First-principles data

Calculations on interstitial Cl at the 1/2⟨110⟩ edge dislocation in rhodium (Fm-3m) (Burgers vector b = 1/2⟨110⟩, ξ = ⟨112⟩, glide on (111), linear defect density of 1 per 9.3 Å) with PBEsol yield a Cl nearest-neighbour distance in bulk of 2.13 angstrom and a Löwdin atomic charge on Cl (bulk) of 0.60 e.

With r2SCAN, we obtain for interstitial Cl at the 90° Shockley partial in silicon (Fd-3m) (Burgers vector 1/6⟨112⟩, line along ⟨110⟩, glide plane (111), core structure: glide set, with the double-period reconstruction, one defect per 15.4 Å of line) a nearest-neighbor distance of Cl in bulk, q = +1 of 2.14 angstrom and a net charge on the chlorine atom from Löwdin population analysis, for the bulk defect with total charge +1 of 0.00 e.

With r2SCAN, we obtain for interstitial Cl at the 30° Shockley partial in germanium (Fd-3m) (Burgers vector 1/6⟨112⟩, line along ⟨110⟩, glide plane (111), core structure: glide set, with its core atoms paired along the line, one defect per 16.1 Å of line) a nearest-neighbor distance of Cl at the dislocation core, charge state -1 of 2.71 angstrom, a Löwdin atomic charge of Cl at the dislocation core (defect charge state -1) of -0.39 e, a lowest-energy site to core center distance (q = -1) of 0.1 angstrom and an excess Voronoi volume of its most stable site in the clean dislocation core, for charge state -1 of 3.5 %.

With PBEsol, we obtain for interstitial Cl at the 1/2⟨110⟩ 60° dislocation in Ir (Fm-3m) (Burgers vector 1/2⟨110⟩, line along ⟨110⟩, glide plane (111), one defect per 8.1 Å of line) a d$_{NN}$(Cl) at the dislocation core of 2.3 angstrom, a Löwdin charge on Cl at the dislocation core of 0.11 e, a distance r from the core center, most stable site of 6.0 angstrom and an excess Voronoi cell volume at its preferred segregation site in the solute-free core of 5.1 %.